Calculated properties

| Compound | Space group | System | Theory | Remark | Result |
|---|---|---|---|---|---|
| N_O in amorphous In-Ga oxide (In:Ga = 1:5) | - | mean over 8 sites with 3 Ga around the replaced O | hybrid DFT (HSE06) | a learned potential made the glass; not checked against measurements, and a related check on crystals missed; a single hole may be bound too weakly | (1+/0) CTL below the CBM 1.16 eV; (0/1-) CTL below the CBM 1.03 eV; (1+/0) CTL above the VBM 2.02 eV; (0/1-) CTL above the VBM 2.15 eV |
| the reaction Ni(tmeda)Cl2* + O* → Ni(CH3N(CH3)CH2CHN(CH3)CH3)Cl2* + OH* on Ni(111) | - | tmeda: tetramethylethylenediamine | rev-vdW-DF2 | this method puts whole depositions too far uphill | reaction energy for separately adsorbed reactants and products -0.56 eV |
| ZnSe (zinc selenide) | - | selenium–zinc divacancy (v<sub>Se</sub>–v<sub>Zn</sub>), charge 0, atom: Zn with 3 Se at 2.37 to 2.39 Å, 3.0 Å from the defect | r²SCAN ΔSCF | such values missed their lab check, which had only other elements | Zn 2p XPS chemical shift relative to the defect-free host 0.66 eV; Zn 2p BE shift due to initial-state effects, relative to the perfect lattice 0.60 eV; ΔE<sub>B</sub>(Zn 2p) due to final-state effects (vs. the pristine host) 0.06 eV |
| VSi<sub>2</sub> (vanadium disilicide) | P6<sub>2</sub>22 | migration of the sulfur interstitial, on the way S takes a site of Si and pushes that atom out, in the fastest direction, within the (001) plane | RPBE + harmonic transition-state theory on rescaled r²SCAN geometries and vibrations | not checked against measurements; an unconverged hop may be higher; most of the impurity would be trapped at vacancies, so a measured diffusivity would be lower; reaching this path from the most stable site may cost more | log₁₀ D (D in m²/s) at 100 °C -10.3; log₁₀ D (D in m²/s) at 400 °C -8.7; log₁₀ D (D in m²/s) at 800 °C -8.0; activation energy for diffusion from the Arrhenius slope at 400 °C 0.26 eV; base-10 logarithm of the Arrhenius prefactor for diffusion in m²/s at 400 °C -6.7 |
| SiC | F-43m | Be on Si's site at the Si core of the Lomer edge dislocation, Burgers vector 1/2⟨110⟩, line along ⟨110⟩, glide plane (001), core structure: 5/7 ring, one defect per 12.3 Å of line | dielectric-dependent r²SCAN hybrid on r²SCAN geometries | the same calculation in r2SCAN missed its lab check in Si; may be much too strong, as the cell's other dislocations add to the shear; the crystal between the cell's cores is strongly sheared | dislocation binding energy with the Fermi level at the middle of the band gap, positive if attractive, defect charge -1 in the bulk and 0 at the dislocation core 1.48 eV |
| a-In-Zn-O (cation ratio In:Zn = 5:1) | - | O atom (bonded to 3 In; 2.28 Å from the defect) at an O vacancy (charge +2; the missing O was bonded to 3 In; nearest metals In at 1.9 Å, In at 2.1 Å, In at 3.0 Å, In at 3.6 Å and In at 3.7 Å) | DFT (r2SCAN) | such values missed their lab check; a learned potential made the glass; includes a lasting rearrangement of the glass | C_Q (e²qQ/h) of ¹⁷O 5.64 MHz; quadrupolar asymmetry 0.58 |
| amorphous SiO<sub>2</sub> with 4.1 Si-CH<sub>3</sub> per nm² | - | one impact of a neutral 25 eV H atom, incident along the normal, on a line that passes 0.98 Å from H 1.2 Å above the top and 1.54 Å from H 1.4 Å above the top, slab at 0 K, depths below the host's highest atom, negative above it | r²SCAN molecular dynamics | one trajectory, not a mean; a learned potential made the glass | distance between the projectile and the closest atom at time 24.1 fs 3.16 Å |
| ScAl | Pm-3m | freestanding 1.85-nm-thick (111)-oriented thin film, 19 atomic layers, both faces Al-terminated, 300 K, current along [10-1] | DFT (r2SCAN) | not checked against measurements | ballistic conductance per unit width G/W 5.96 G₀/nm; conductance per unit cross-section in the ballistic limit 0.250 ×10¹⁵ S/m²; per-area ballistic conductance ratio (G/A)/(G/A)_bulk 0.645; conductivity normalised by its bulk value at the same constant τ 0.350 |